DFT results

* Co1 Ge1 Zr2 (P2₁/m), under biaxial strain of +1% in the (010) plane: PET-OMat-S (machine-learned potential) energy difference ΔE with respect to the unstrained lattice 1.545 meV atom⁻¹, average of the two in-plane principal stresses (tension taken as positive) 1.324 GPa
* CoPd3 (Cmmm): MS0 (remark: doubtful: the cell isn't fully relaxed) DOS within ~0.2 eV of E_F 1.166 states/eV per atom, average Fermi velocity 2.795 10⁵ m/s, near-E_F spin polarization -69.96 %, maximum atom-resolved spin moment 2.282 μ_B; vs observed: CoPd3 (phase not stated): ordered moment = 2 μB (for Co, neutron diffraction)
* Cu3 In1 Se4 Sr1 (Ama2), lattice fixed to that of SrCu₃InS₄: DFT (r2SCAN) average nearest-neighbor distance ⟨d_NN⟩ 2.432 angstrom, average first-shell bond length around the Se site 2.433 angstrom
* Al1 Co1 Li1 Nb1 (P4₂/mmc): LAK magnetization M 0.16 μB/atom
* C6H12S2 (P-1), at 1 GPa: evGW0@r²SCAN computed band gap 5.09 eV
* CuO2F (C2221), on the lattice of AuO2F: PBEsol+DMFT max. long-lived d moment (PM state) 0.048 μ_B, largest unscreened (instantaneous) d-shell local moment 0.896 μ_B
* Co1 S5 Sb3 Se3 (Cm): r²SCAN+rVV10 DOS within ~0.4 eV of E_F 0.378 states/eV per atom
* Ta7Mo (P4/mmm), +1% biaxial strain in the (001) plane: DFT (r2SCAN) (remark: doubtful) energy difference ΔE with respect to the unstrained lattice 2.473 meV atom⁻¹